CdGeAsP [#24] by LDA -> ΔE_mix vs. I-42d CdGeP2 and I-42d CdGeAs2 5.613 meV per atom